When the In2 Mg2 S5 (0001) surface (P3m1) is calculated with r2SCAN+rVV10, the surface energy is 0.30 J m-2.

We ran r2SCAN+rVV10 on the Mg1 Ni2 (111) surface (Fd-3m) and found that its surface energy is 2.07 J m-2.

We ran DFT-r2SCAN on the Hg8 Mg1 O16 Zn7 (01-12) surface (R-3m) and found that its surface energy is 0.42 J m-2.

We ran r2SCAN+rVV10 on the spinel cadmium aluminum selenide (110) surface (remark: may be polar) and found that its surface energy is 0.62 J m-2.

We ran DFT-r2SCAN on the Ga1 Sn3 Zr5 (11-20) surface (P63/mcm) and found that its surface energy is 1.67 J m-2.

When the Hf1 N2 Ta1 (110) surface (P4/mmm) is calculated with r2SCAN+rVV10, the surface energy is 1.72 J m-2.

When the (101) surface of Hf5Zr5Ga6 (Amm2) is calculated with DFT-r2SCAN, the surface energy is 1.87 J m-2.

We ran DFT-PBEsol on the (11-3) surface of Sc2Zr3Ge4 (P21/c) and found that its surface energy is 1.71 J m-2.